At the r2SCAN+rVV10 level, an unsupported (011) nanosheet comprising 8 cationic layers of orthorhombic Pca21-HfO2 (polarization along c, per 37 Å² cell: 2 H2O on each side, 1 H⁺ removed from the positive side and added to the negative side) (remark: not checked against measurements) shows an average metal–oxygen bond distance for O bonded to 3 cations at the positively poled surface of 2.10 angstrom, an average q_Bader of O bound to 3 cations (P+ face) of -1.30 e, a mean bond distance to the cation for 1-coordinate OH on the positively polarised face of 1.95 angstrom, an average Bader charge qB of OH attached to 1 cation on the positively polarised face of -0.64 e, a mean bond distance to the cations for 2-coordinate OH on the positively polarised face of 2.16 angstrom and a mean net charge from Bader analysis of OH with 2 cation neighbours on the polarisation's positive face of -0.69 e.
At the r2SCAN+rVV10 level, an unsupported (111) nanosheet comprising 5 cationic layers of orthorhombic Pca21-ZrO2 (substitutions of 2 N for 3 O on both sides, 1 per 46 Å² cell on each, polar c-axis) (remark: not checked against measurements; it may have no barrier to the lower form; only metastable) shows an average metal–oxygen bond distance for O bonded to 3 cations at the positively poled surface of 2.21 angstrom, an average q_Bader of O bound to 3 cations (P+ face) of -1.36 e, an average metal–oxygen bond distance for O bonded to 4 cations at the positively poled surface of 2.18 angstrom and an average q_Bader of O bound to 4 cations (P+ face) of -1.35 e.
At the r2SCAN+rVV10 level, an unsupported (001) nanosheet comprising 4 cationic layers of orthorhombic Pca21-Hf0.5Zr0.5O2 (Ps along c, interleaved Hf and Zr atomic layers, each surface carrying 2 H2O and the positive one donating 1 H⁺ to the negative one, counts per 26 Å² cell) (remark: not checked against measurements) shows an average bond length of 3-fold coordinated O at the negative polar surface of 2.10 angstrom, an average Bader charge of 3-fold cation-coordinated oxygen at the negatively polarized surface of -1.31 e, an average bond length of 4-fold coordinated O at the negative polar surface of 2.19 angstrom, an average Bader charge of 4-fold cation-coordinated oxygen at the negatively polarized surface of -1.34 e, an average bond length of OH coordinated to 1 cation on the negatively polarized surface of 2.14 angstrom and an average Bader charge qB of OH attached to 1 cation on the negatively polarised face of -0.69 e.